Computed values

[r2SCAN] IrSi (Pnma, No. 62), additional atom of gold, Ir-site kick-out, with the displaced Ir kept in the cell: partial charge on gold from Bader analysis = -0.43 e, local magnetic moment on Au = 0 μB, defect relaxation volume = 23.2 Å³, shortest Au-Si interatomic distance = 2.50 Å, shortest Au-Ir interatomic distance = 2.77 Å
[r2SCAN] OsAl (Pm-3m, No. 221), vacancy-assisted Au migration, substituting for Os, as a complex with a vacant Os site: q_Bader(Au) at the transition state = -1.60 e, magnetic moment of Au at the transition state = 0 μB, saddle-point relaxation volume = 5.6 Å³, shortest Au–Al separation in the transition-state geometry = 2.67 Å, shortest Au–Os separation in the transition-state geometry = 2.92 Å